Calculated properties

- fluorine impurity at the CSL Σ3 (111)[1-10] symmetric tilt boundary in face-centred cubic iridium, most stable site, one solute atom per 0.77 nm²: r2SCAN shortest F-Ir distance from the solute 2.40 Å, Bader charge of the F solute -0.67 e, Voronoi volume of the F solute 14.3 Å³